Relaxed structures from a DFT study of these cases:
- an O vacancy with added F near the interface of amorphous ZrO2 on amorphous Al2O3
- an O vacancy near the interface of amorphous ZrO2 on amorphous Al2O3

They can include metastable forms and reference structures, such as a clean host or a free molecule. Learned potentials proposed many of the starting structures, and made any amorphous part.

A periodic cell (Al52FO158Zr40, net moment 1 μB), relaxed in r2SCAN:
251
Lattice="11 0 0 0 11 0 0 0 23.5601" pbc="T T T"
O 0.729 4.513 0.136
Zr 0.045 6.567 0.128
Al 3.297 7.127 0.101
Zr 4.673 2.249 0.431
O 7.18 7.309 0.416
Zr 1.159 9.467 0.392
O 9.638 3.091 0.509
O 2.353 0.149 0.588
O 3.738 5.401 0.557
Zr 8.184 1.757 0.792
O 10.169 8.304 1.037
Zr 8.119 8.945 1.044
Zr 4.534 9.964 1.055
O 1.711 7.538 1.253
O 4.42 7.753 1.421
O 8.661 10.936 1.443
O 7.455 5.027 1.58
O 0.881 1.937 1.67
O 6.368 9.808 1.757
Zr 5.357 5.762 1.892
O 4.371 1.071 2.002
O 5.035 3.659 1.992
O 10.241 5.877 2.102
Zr 0.026 3.81 2.151
O 0.824 9.788 2.406
O 6.995 1.603 2.568
O 3.386 9.862 2.716
Zr 2.125 0.59 2.776
O 1.636 4.311 3.075
Zr 10.674 8.024 3.061
O 8.536 8.924 3.109
Zr 3 7.923 3.25
Zr 8.304 5.345 3.393
O 3.956 6.132 3.384
O 6.658 6.708 3.362
Zr 7.449 10.777 3.451
Zr 5.215 2.368 3.594
O 9.511 3.603 3.562
O 1.288 7.036 3.896
O 3.339 1.565 4.143
O 9.1 0.73 4.206
O 6.958 3.92 4.199
O 9.407 6.945 4.395
O 1.004 0.741 4.469
O 6.066 9.573 4.461
Zr 2.663 5.004 4.621
O 4.414 3.907 4.674
Zr 7.464 7.949 4.867
Zr 8.379 2.502 5.016
O 10.93 8.948 4.964
O 6.506 1.429 5.122
O 3.45 8.391 5.159
Zr 10.434 10.819 5.523
O 8.491 9.657 5.641
O 1.826 3.4 5.656
O 7.519 5.982 5.69
Zr 2.349 1.413 5.992
Zr 5.824 4.754 5.962
Zr 10.877 7.147 6.092
O 1.578 5.923 6.173
Zr 4.78 9.456 6.163
O 10.059 1.982 6.279
O 10.178 5.163 6.29
O 4.152 0.427 6.353
O 4.136 5.895 6.444
O 7.695 3.461 6.698
O 6.505 8.322 6.662
O 1.305 10.859 6.782
O 4.854 3.258 7.168
Zr 0.729 4.119 7.218
Zr 5.779 1.44 7.451
Zr 8.48 5.246 7.535
O 1.095 8.093 7.462
O 7.805 0.821 7.623
O 9.369 7.324 7.645
Zr 7.822 9.709 7.576
O 9.935 10.461 7.582
Zr 2.864 6.907 7.682
O 1.57 2.32 7.935
O 6.411 5.321 7.948
O 3.753 8.751 7.968
O 5.836 10.376 7.953
Zr 9.577 1.622 8.254
O 9.997 3.749 8.435
Zr 0.749 9.875 8.47
O 1.526 5.449 8.554
O 4.041 1.066 9.01
Zr 5.076 4.251 8.996
O 6.198 2.465 9.202
O 4.069 6.079 9.418
O 0.009 0.748 9.539
O 8.373 9.293 9.494
O 8.567 5.598 9.563
Zr 4.301 10.061 9.557
Zr 2.195 1.78 9.843
O 3.214 3.639 9.787
O 2.192 10.457 9.822
Zr 9.445 7.455 9.924
O 0.048 8.708 10.041
O 8.933 2.173 10.116
O 5.754 8.513 10.158
O 2.268 7.405 10.322
Zr 2.115 5.324 10.503
Zr 9.575 4.066 10.623
O 0.82 3.693 10.652
O 5.776 10.964 10.751
Zr 5.47 1.917 11.043
O 5.554 4.083 11.035
O 10.619 6.069 11.096
Zr 4.445 7.29 11.093
Zr 7.25 9.628 11.19
Zr 10.124 0.864 11.477
O 3.588 1.608 11.536
O 3.649 9.13 11.471
O 8.426 7.862 11.607
Zr 1.529 8.944 11.605
O 1.202 1.432 11.825
O 8.143 0.359 11.903
O 8.204 4.48 12.118
Al 6.484 4.847 12.249
O 3.234 5.905 12.22
O 6.138 6.581 12.201
O 10.127 2.757 12.277
O 10.871 10.079 12.274
Al 0.838 3.191 12.396
O 6.334 2.102 12.885
Al 10.735 6.283 12.877
Al 2.619 1.218 13.01
O 1.103 7.45 13.046
Al 7.51 7.361 13.125
O 0.625 4.792 13.219
O 6.905 9.108 13.166
O 2.032 10.405 13.389
Al 7.99 1.343 13.478
O 2.186 2.937 13.571
O 9.058 6.326 13.682
O 9.707 0.716 13.794
Al 2.72 6.555 13.829
O 4.104 0.643 13.923
O 6.574 4.639 14.009
Al 0.223 10.64 14.028
Al 8.362 4.56 14.106
O 3.504 8.172 14.172
Al 5.498 1.563 14.369
O 8.551 2.821 14.392
Al 3.464 9.991 14.466
O 6.906 0.499 14.701
O 4.336 5.889 14.712
Al 6.78 9.73 14.823
O 0.786 1.179 14.944
Al 1.461 3.995 14.895
O 6.72 7.302 14.905
Al 10.125 2.091 15.004
Al 4.874 7.555 15.213
Al 5.392 4.657 15.29
O 1.914 5.742 15.262
O 10.745 9.627 15.402
O 5.142 2.871 15.532
O 10.733 3.795 15.453
O 5.121 9.532 15.459
O 8.152 9.171 15.78
O 8.366 5.186 15.943
O 2.877 10.638 16.015
Al 8.161 7.3 16.061
O 2.171 3.021 16.285
O 9.943 7.031 16.34
Al 1.861 1.099 16.404
O 9.452 1.188 16.369
Al 9.252 10.381 16.517
Al 10.178 5.145 16.584
Al 10.98 8.425 16.689
O 4.349 7.464 16.9
Al 2.149 6.202 16.982
O 5.828 4.898 17.052
Al 4.263 10.211 17.161
Al 5.414 2.49 17.288
O 1.581 7.883 17.319
O 4.95 0.835 17.423
F 0.609 0.498 17.503
O 7.157 2.818 17.499
Al 7.613 4.616 17.484
O 0.65 5.436 17.54
Al 8.435 1.642 17.692
O 7.362 7.181 17.678
O 10.123 9.529 17.826
O 7.909 10.98 17.774
O 2.774 1.47 18.024
Al 2.559 3.39 17.981
O 3.171 5.191 18.023
Al 5.649 7.691 18.032
O 9.516 4.305 18.059
O 5.587 9.43 18.213
O 3.012 10.007 18.476
O 4.399 3.232 18.605
Al 4.891 5.038 18.627
Al 2.145 8.587 18.866
Al 6.983 10.168 18.98
O 1.19 3.478 19.151
Al 0.138 5.014 19.233
O 7.588 5.089 19.22
Al 10.794 10.459 19.231
O 9.079 2.048 19.252
O 5.315 6.621 19.376
Al 8.029 6.907 19.442
Al 2.787 0.415 19.597
O 9.764 6.757 19.624
Al 8.801 3.815 19.741
O 0.666 8.981 19.736
O 7.701 8.772 19.754
O 0.994 0.574 19.926
O 1.149 6.227 20.13
O 3.047 7.912 20.202
O 6.739 0.394 20.299
O 2.833 1.983 20.528
Al 1.087 2.274 20.452
O 5.365 4.447 20.459
Al 0.012 7.556 20.533
O 9.527 10.816 20.453
Al 4.026 3.223 20.602
Al 8.303 1.269 20.687
O 10.251 4.21 20.709
O 3.835 10.592 20.833
Al 2.694 6.304 21.013
O 7.865 3.033 21.058
Al 5.726 6.067 21.2
O 7.311 6.876 21.187
O 2.991 4.521 21.343
Al 4.016 8.83 21.422
Al 5.355 0.256 21.494
Al 7.3 8.608 21.476
O 5.118 2.217 21.607
O 5.724 9.316 21.754
Al 6.418 3.456 21.867
O 4.342 6.945 21.957
O 0.472 2.424 22.119
O 0.065 8.048 22.244
Al 9.621 10.608 22.201
O 8.539 0.982 22.454
Al 10.343 3.848 22.539
O 6.361 5.057 22.633
O 8.492 9.298 22.563
O 1.959 6.347 22.653
O 9.422 5.487 22.925
O 0.11 10.947 23.045
Al 2.494 4.537 23.12
O 3.142 8.919 23.061
O 5.171 0.347 23.258
O 2.785 2.77 23.444
Al 1.294 1.527 23.503
O 6.628 2.69 23.513
Al 7.755 5.724 23.498

A periodic cell (Al52FO158Zr40, charge +1), relaxed in r2SCAN:
251
Lattice="11 0 0 0 11 0 0 0 23.5601" pbc="T T T"
O 0.765 4.518 0.108
Zr 0.083 6.568 0.06
Al 3.325 7.131 0.063
Zr 1.195 9.474 0.34
Zr 4.699 2.274 0.402
O 7.19 7.353 0.407
O 9.678 3.1 0.484
O 3.75 5.409 0.547
O 2.41 0.157 0.55
Zr 8.225 1.781 0.742
Zr 4.58 9.978 0.991
O 10.19 8.249 1.06
Zr 8.187 8.935 1.093
O 1.708 7.561 1.205
O 4.466 7.746 1.387
O 7.532 5.05 1.467
O 8.683 10.96 1.48
O 0.913 1.899 1.635
Zr 5.431 5.756 1.815
O 6.39 9.807 1.761
O 4.435 1.101 1.988
O 5.106 3.685 1.967
Zr 0.079 3.768 2.122
O 10.357 5.821 2.074
O 0.868 9.81 2.358
O 7.105 1.696 2.587
Zr 2.161 0.559 2.719
O 3.457 9.872 2.673
Zr 10.901 7.875 3.006
O 1.661 4.157 3.167
Zr 3.217 7.904 3.228
O 8.559 8.99 3.188
Zr 8.375 5.316 3.256
O 6.78 6.691 3.321
O 4.119 6.086 3.394
Zr 7.489 10.835 3.366
O 9.543 3.532 3.509
Zr 5.267 2.411 3.569
O 1.57 6.902 3.703
O 3.376 1.549 4.112
O 7.04 3.997 4.228
O 9.471 6.875 4.295
O 9.043 0.559 4.549
O 1.063 0.749 4.486
Zr 2.647 5.066 4.609
O 6.274 9.671 4.569
O 4.432 3.891 4.671
O 0.192 8.835 4.834
Zr 7.492 7.942 4.855
O 6.514 1.526 5.133
Zr 8.415 2.54 5.083
O 3.635 8.392 5.142
Zr 10.646 10.631 5.46
O 1.966 3.432 5.839
Zr 2.509 1.455 5.931
O 7.381 6.098 5.874
Zr 5.779 4.749 5.975
O 8.967 8.971 5.973
O 1.335 5.98 6.06
Zr 10.498 7.231 6.2
O 4.309 0.472 6.304
O 10.11 2.379 6.302
O 9.92 5.226 6.328
Zr 4.856 9.493 6.252
O 3.97 5.855 6.405
O 7.487 3.46 6.742
O 6.565 8.457 6.732
O 1.512 10.86 6.787
Zr 0.496 4.128 7.083
O 4.785 3.203 7.181
Zr 5.94 1.494 7.367
O 0.915 8.144 7.429
O 7.984 0.842 7.515
Zr 2.684 6.905 7.53
O 10.122 10.551 7.51
Zr 7.962 9.742 7.642
Zr 8.285 5.231 7.691
O 9.265 7.196 7.917
O 3.622 8.81 7.957
O 5.905 10.486 8.046
O 1.047 2.335 8.116
O 6.208 5.306 8.061
Zr 9.844 1.658 8.258
Zr 0.936 9.918 8.435
O 9.809 3.879 8.512
O 1.345 5.484 8.473
O 3.719 0.989 8.893
Zr 4.918 4.113 9.029
O 6.066 2.387 9.288
O 3.753 6.199 9.398
O 0.024 0.539 9.643
O 8.519 9.362 9.556
Zr 4.267 10.071 9.565
O 3.031 3.692 9.718
O 8.342 5.59 9.759
Zr 2.107 1.765 9.87
Zr 9.333 7.329 10.015
O 2.173 10.375 10.019
O 9.045 2.091 10.092
O 1.559 7.666 10.077
O 0.276 8.389 10.096
O 5.849 8.504 10.105
Zr 1.905 5.346 10.404
O 0.754 3.689 10.684
Zr 9.514 4.018 10.672
O 5.642 10.937 10.848
Zr 4.652 7.154 11.01
O 5.425 4.102 11.097
O 10.583 6.007 11.103
Zr 7.234 9.678 11.21
Zr 5.535 1.902 11.278
O 3.649 8.857 11.329
Zr 10.095 0.87 11.542
O 3.602 1.7 11.529
O 8.424 7.917 11.672
Zr 1.572 9.025 11.816
O 8.051 0.452 11.916
O 1.203 1.451 11.868
O 3.06 6.139 12.031
O 8.149 4.345 12.152
O 6.208 6.523 12.181
O 10.12 2.773 12.32
Al 6.463 4.769 12.308
O 10.868 10.069 12.295
Al 0.833 3.211 12.434
Al 10.703 6.268 12.907
Al 2.668 1.291 13.037
O 6.279 2.131 13.102
O 1.009 7.482 13.072
O 6.85 9.098 13.134
O 0.663 4.829 13.214
Al 7.503 7.353 13.161
O 2.041 10.442 13.39
Al 7.94 1.365 13.56
O 2.188 2.968 13.597
O 9.033 6.279 13.651
O 9.708 0.732 13.782
Al 2.683 6.576 13.79
O 4.12 0.637 13.925
O 6.591 4.704 14.059
O 3.412 8.209 14.15
Al 0.209 10.683 14.09
Al 8.355 4.548 14.175
O 8.546 2.817 14.463
Al 3.456 10.012 14.495
O 4.339 5.942 14.559
O 6.964 0.413 14.715
Al 5.453 1.423 14.768
Al 6.785 9.665 14.824
Al 1.478 4.013 14.94
O 6.718 7.339 14.901
O 0.774 1.19 15.006
Al 10.13 2.107 15.042
Al 4.826 7.589 15.179
Al 5.366 4.734 15.295
O 1.954 5.757 15.266
O 10.724 3.834 15.432
O 5.096 9.483 15.405
O 10.754 9.627 15.414
O 5.069 3.012 15.537
O 8.172 9.149 15.774
O 8.373 5.22 15.962
O 2.853 10.656 16.016
Al 8.171 7.304 16.088
O 2.136 3.045 16.303
O 9.964 7.03 16.305
O 9.454 1.176 16.38
Al 1.854 1.112 16.504
Al 9.243 10.363 16.547
Al 10.195 5.171 16.597
O 5.221 0.848 16.707
Al 10.996 8.416 16.699
O 4.353 7.399 16.872
O 5.85 4.982 17.048
Al 2.195 6.207 17.003
Al 4.321 10.349 17.099
Al 5.405 2.489 17.238
O 1.618 7.901 17.305
F 0.563 0.373 17.549
O 7.154 2.845 17.483
Al 7.613 4.635 17.49
O 0.668 5.469 17.541
Al 8.414 1.645 17.683
O 7.372 7.226 17.694
O 10.087 9.461 17.838
O 7.944 10.969 17.805
O 2.754 1.498 18.037
Al 2.568 3.32 18
Al 5.641 7.718 18.01
O 9.531 4.332 18.062
O 3.194 5.159 18.051
O 5.607 9.482 18.152
O 3.103 10.059 18.445
O 4.47 3.194 18.601
Al 4.921 5.04 18.619
Al 2.207 8.648 18.819
Al 7.009 10.15 18.99
O 9.073 2.066 19.236
O 1.193 3.503 19.162
Al 0.167 5.022 19.23
O 7.603 5.113 19.229
Al 10.819 10.484 19.177
O 5.348 6.646 19.376
Al 2.771 0.477 19.549
Al 8.028 6.926 19.461
O 9.76 6.815 19.64
Al 8.818 3.83 19.733
O 0.723 9.019 19.691
O 7.643 8.749 19.812
O 0.987 0.582 19.962
O 1.153 6.251 20.126
O 3.079 7.931 20.161
O 6.737 0.409 20.276
Al 1.094 2.284 20.44
O 5.389 4.46 20.441
O 9.524 10.802 20.415
O 2.84 2.009 20.548
Al 0.043 7.61 20.493
Al 4.045 3.233 20.579
Al 8.316 1.272 20.666
O 10.261 4.231 20.701
O 3.845 10.62 20.809
Al 2.711 6.323 20.97
O 7.89 3.046 21.064
Al 5.719 6.08 21.183
O 3.025 4.546 21.319
O 7.34 6.853 21.276
Al 4.024 8.861 21.389
Al 5.359 0.282 21.473
Al 7.295 8.603 21.549
O 5.134 2.239 21.602
Al 6.431 3.474 21.849
O 5.722 9.335 21.796
O 4.351 6.967 21.94
O 0.486 2.437 22.107
O 0.104 8.103 22.221
Al 9.653 10.597 22.16
O 8.568 0.972 22.433
Al 10.369 3.859 22.511
O 6.312 5.065 22.645
O 1.984 6.361 22.62
O 8.518 9.308 22.602
O 9.452 5.51 22.889
O 3.165 8.928 23.042
O 0.131 10.959 23.029
Al 2.521 4.546 23.083
O 5.219 0.384 23.243
O 2.809 2.782 23.431
Al 7.762 5.806 23.355
Al 1.325 1.524 23.457
O 6.66 2.703 23.498

A periodic cell (Al52FO158Zr40, charge +1), relaxed in r2SCAN:
251
Lattice="11 0 0 0 11 0 0 0 23.5601" pbc="T T T"
O 0.728 4.542 0.137
Zr 0.048 6.594 0.104
Al 3.299 7.139 0.101
Zr 4.673 2.232 0.414
Zr 1.179 9.483 0.38
O 9.627 3.145 0.519
O 2.371 0.163 0.603
O 3.712 5.408 0.574
Zr 8.209 1.776 0.778
O 10.185 8.321 1.028
Zr 8.18 9.043 1.026
Zr 4.566 9.954 1.07
O 1.727 7.552 1.252
O 4.441 7.74 1.423
O 8.716 10.961 1.431
O 7.42 5.306 1.45
O 0.885 1.948 1.674
O 6.402 9.832 1.775
Zr 5.287 5.721 1.919
O 4.388 1.065 2.006
O 5.04 3.651 1.989
Zr 0.047 3.826 2.137
O 10.231 5.901 2.092
O 0.831 9.793 2.412
O 7.017 1.603 2.564
O 3.397 9.855 2.722
Zr 2.135 0.589 2.775
O 1.636 4.322 3.105
Zr 10.653 8.05 3.058
O 8.546 8.931 3.108
Zr 8.314 5.384 3.267
Zr 2.971 7.927 3.256
O 3.923 6.133 3.412
O 6.636 6.714 3.39
O 9.498 3.634 3.509
Zr 7.453 10.783 3.502
Zr 5.231 2.351 3.587
O 1.245 7.07 3.913
O 3.343 1.571 4.141
O 9.127 0.77 4.183
O 6.975 3.968 4.157
O 9.36 6.924 4.387
O 1.029 0.729 4.497
O 6.041 9.553 4.458
O 4.432 3.889 4.689
Zr 2.673 4.983 4.653
Zr 7.434 7.932 4.866
Zr 8.376 2.546 4.979
O 10.864 8.954 4.979
O 6.545 1.418 5.084
O 3.422 8.371 5.177
Zr 10.423 10.844 5.507
O 8.429 9.733 5.616
O 1.839 3.375 5.686
O 7.436 6.02 5.793
Zr 2.385 1.401 6.003
Zr 5.81 4.729 5.997
Zr 10.834 7.126 6.068
O 1.527 5.902 6.157
Zr 4.774 9.437 6.158
O 4.202 0.412 6.303
O 10.033 2.004 6.285
O 10.115 5.153 6.297
O 4.094 5.859 6.461
O 7.628 3.47 6.677
O 6.501 8.337 6.675
O 1.35 10.844 6.81
O 4.817 3.205 7.21
Zr 0.666 4.088 7.195
O 1.042 8.077 7.444
Zr 5.76 1.403 7.502
Zr 8.419 5.245 7.551
Zr 7.824 9.706 7.576
O 9.949 10.452 7.559
O 7.797 0.816 7.685
Zr 2.811 6.895 7.659
O 9.319 7.33 7.653
O 1.469 2.302 7.959
O 6.346 5.253 8.039
O 3.718 8.728 7.973
O 5.824 10.351 7.983
Zr 9.595 1.597 8.267
O 9.939 3.739 8.441
Zr 0.767 9.866 8.447
O 1.479 5.418 8.53
O 3.905 0.972 8.89
Zr 5.015 4.148 9.059
O 6.1 2.379 9.309
O 3.978 6.088 9.455
O 8.422 9.318 9.513
O 10.993 0.685 9.566
O 8.533 5.594 9.589
Zr 4.277 10.022 9.55
Zr 2.184 1.744 9.827
O 3.135 3.64 9.805
Zr 9.405 7.426 9.913
O 2.166 10.397 9.891
O 8.944 2.143 10.132
O 5.815 8.486 10.145
O 0.063 8.649 10.078
O 2.016 7.454 10.151
Zr 2.011 5.322 10.482
O 0.774 3.675 10.645
Zr 9.567 4.044 10.621
O 5.71 10.918 10.779
O 5.497 4.044 11.122
O 10.63 6.037 11.075
Zr 4.615 7.183 11.083
Zr 7.261 9.646 11.194
Zr 5.557 1.864 11.27
O 3.633 8.934 11.403
Zr 10.1 0.883 11.511
O 3.631 1.585 11.522
O 8.442 7.857 11.606
Zr 1.504 8.964 11.634
O 1.22 1.428 11.819
O 8.074 0.421 11.923
O 8.204 4.408 12.124
O 3.163 6.03 12.139
O 6.21 6.527 12.193
O 10.139 2.765 12.301
Al 6.505 4.781 12.295
O 10.851 10.074 12.275
Al 0.852 3.176 12.395
Al 10.737 6.265 12.862
Al 2.659 1.221 13.007
O 1.069 7.458 13.038
O 6.287 2.075 13.114
Al 7.553 7.339 13.134
O 6.916 9.074 13.14
O 0.678 4.8 13.195
O 2.026 10.406 13.371
Al 7.956 1.329 13.56
O 2.188 2.916 13.579
O 9.077 6.288 13.658
O 9.722 0.718 13.787
Al 2.691 6.58 13.817
O 4.109 0.599 13.943
O 6.619 4.677 14.044
Al 8.392 4.543 14.14
Al 0.223 10.644 14.058
O 3.449 8.18 14.192
O 8.567 2.807 14.44
Al 3.435 9.973 14.475
O 4.347 5.921 14.623
O 6.981 0.392 14.74
Al 5.464 1.398 14.74
Al 6.808 9.639 14.823
Al 1.484 3.994 14.9
O 6.738 7.32 14.905
O 0.778 1.16 15.01
Al 10.137 2.076 15.038
Al 4.857 7.567 15.208
Al 5.389 4.701 15.276
O 1.939 5.74 15.265
O 10.739 3.814 15.436
O 5.125 9.47 15.428
O 10.765 9.612 15.411
O 5.07 2.982 15.521
O 8.187 9.133 15.786
O 8.389 5.2 15.952
O 2.872 10.626 16.03
Al 8.176 7.296 16.091
O 2.129 3.028 16.297
O 9.968 7.019 16.317
O 9.449 1.161 16.39
Al 1.855 1.087 16.485
Al 10.202 5.17 16.586
Al 9.245 10.347 16.555
O 5.202 0.83 16.724
Al 0.001 8.406 16.695
O 4.37 7.424 16.903
O 5.854 4.955 17.035
Al 2.183 6.196 16.997
Al 4.375 10.293 17.088
Al 5.398 2.474 17.225
O 1.623 7.893 17.311
F 0.579 0.343 17.547
O 7.148 2.815 17.458
Al 7.607 4.592 17.451
O 0.664 5.462 17.55
Al 8.395 1.609 17.691
O 7.387 7.239 17.711
O 10.098 9.446 17.843
O 7.954 10.931 17.842
O 2.718 1.494 18.043
Al 2.541 3.333 18.002
O 3.185 5.145 18.026
Al 5.659 7.716 18.04
O 9.534 4.33 18.064
O 5.633 9.474 18.208
O 3.119 10.061 18.441
O 4.441 3.17 18.574
Al 4.903 5.021 18.594
Al 2.215 8.638 18.826
Al 7.052 10.11 19.072
O 9.048 2.083 19.23
O 1.176 3.517 19.178
O 7.626 5.099 19.177
Al 10.822 10.487 19.17
Al 0.151 5.059 19.254
O 5.324 6.614 19.365
Al 8.06 6.94 19.465
Al 2.779 0.477 19.573
O 9.802 6.778 19.623
Al 8.815 3.826 19.742
O 0.732 9.03 19.7
O 0.989 0.603 19.949
O 7.68 8.719 19.914
O 1.177 6.262 20.131
O 3.086 7.94 20.172
O 6.741 0.419 20.298
O 5.39 4.432 20.397
O 9.541 10.854 20.396
Al 1.086 2.305 20.467
Al 0.057 7.613 20.509
O 2.832 2.016 20.551
Al 4.046 3.229 20.602
Al 8.303 1.298 20.673
O 10.246 4.243 20.717
O 3.836 10.617 20.814
Al 2.718 6.332 21.005
O 7.867 3.069 21.062
Al 5.694 6.049 21.155
O 7.347 6.744 21.193
O 3.035 4.548 21.343
Al 4.028 8.85 21.417
Al 5.374 0.232 21.494
O 5.122 2.232 21.633
Al 7.3 8.472 21.721
O 5.73 9.321 21.758
Al 6.424 3.459 21.89
O 4.344 6.957 21.945
O 0.471 2.464 22.132
Al 9.682 10.672 22.143
O 0.11 8.094 22.231
O 8.604 1.049 22.433
Al 10.329 3.883 22.54
O 6.268 5.06 22.632
O 1.967 6.361 22.643
O 8.565 9.404 22.555
O 9.419 5.544 22.903
O 0.16 10.983 23.023
Al 2.492 4.549 23.106
O 3.154 8.931 23.063
O 5.181 0.341 23.259
Al 7.7 5.889 23.288
O 2.788 2.784 23.448
Al 1.301 1.539 23.499
O 6.637 2.702 23.535
O 7.212 7.575 23.548
